Task: estimate the BEEF-vdW result for Pb substituting for Ga in Ta4GaTe4Se4 (space group F-43m) (1 in 4).
Answer: density of states within about 0.4 eV of the Fermi level 0.613 states/eV per atom

Task: estimate the HSE12 result for a neutral V(Pd) center in tetragonal Pd2AgCu5 (space group I4/mmm) (32 atoms per supercell).
Answer: density of states within about 0.4 eV of the Fermi level 0.214 states/eV per atom

Task: estimate the r2SCAN+D3(BJ)-ATM+SOC result for a neutral N(i) center in tetragonal Ag2Cu (space group P4/mmm) (24 atoms per supercell).
Answer: density of states within about 0.4 eV of the Fermi level 0.298 states/eV per atom

Task: estimate the r2SCAN+rVV10 result for a Cl(Se) center (next to 1 Mo and 2 Ti) in orthorhombic TiMo2NbSe8 (space group Pmm2) (1-in-16 replacement).
Answer: density of states within about 0.4 eV of the Fermi level 0.499 states/eV per atom

Task: estimate the LDA result for a Si(P) center in rhombohedral In3GaPSb3 (space group R3m) (1-in-4 replacement).
Answer: density of states within about 0.4 eV of the Fermi level 0.165 states/eV per atom

Task: estimate the optB88-vdW result for monoclinic TiV5 (space group C2/m).
Answer: density of states within about 0.4 eV of the Fermi level 1.680 states/eV per atom

Q: What does BEEF-vdW give for an As(Ge) center (next to 2 Ir and 2 Ni) in orthorhombic La2Ni3IrGe4 (space group Cmm2) (1-in-12 replacement)?
A: The density of states within about 0.4 eV of the Fermi level is 0.676 states/eV per atom.

Task: estimate the optPBE-vdW result for monoclinic Sc4Pb5Ge3 (space group Cm).
Answer: density of states within about 0.4 eV of the Fermi level 0.580 states/eV per atom and energy of mixing from ScGe2 and ScPb2 in the Cmcm structure 77.85 meV/atom

Q: What does r2SCAN+rVV10 give for a neutral V(W) center in tetragonal WNi3 (space group I4/mmm) (36 atoms per supercell)?
A: The density of states within about 0.4 eV of the Fermi level is 0.596 states/eV per atom.

Q: What does GGA-PBEsol give for orthorhombic Sn4Ge3Si5 (space group Pmm2)?
A: The density of states within about 0.4 eV of the Fermi level is 0.124 states/eV per atom.

Q: What does GGA-PBEsol give for a neutral Pd(Ca) center (16-fold site) in monoclinic Ca3Pd7Ag2 (space group C2/m) (36 atoms per supercell) (remark: doubtful: it relaxed to a cell whose proportions differ from the given one's by over 8%)?
A: The density of states within about 0.4 eV of the Fermi level is 0.535 states/eV per atom.

Task: estimate the GGA-PBEsol result for a neutral O interstitial in Fe4PtNi3 (space group Pmma) (32-atom cell).
Answer: density of states within about 0.4 eV of the Fermi level 0.896 states/eV per atom, spin polarisation near the Fermi level -23.04 %, net spin moment of the cell 50.27 μB and largest spin moment on one atom 2.683 μB

Q: What does GFN1-xTB (tight binding) give for a S(O) center (4-fold site) in tetragonal Ti3O4 (space group I4/mmm) (1-in-20 replacement)?
A: The density of states within about 0.4 eV of the Fermi level is 2.012 states/eV per atom.

Q: What does r2SCAN+rVV10 give for monoclinic Co3Ni2ZnSi9 (space group C2/c) (dopants far apart)?
A: The density of states within about 0.4 eV of the Fermi level is 0.301 states/eV per atom.

Task: estimate the sX-LDA result for hexagonal LaPd6Si4 (space group P-6m2).
Answer: density of states within about 0.4 eV of the Fermi level 0.405 states/eV per atom

Task: estimate the r²SCAN result for a neutral V(C) center (next to 3 Hf, 2 Nb and 1 Ti) in monoclinic TiHf2NbC4 (space group P2/m) (32 atoms per supercell).
Answer: density of states within about 0.4 eV of the Fermi level 0.221 states/eV per atom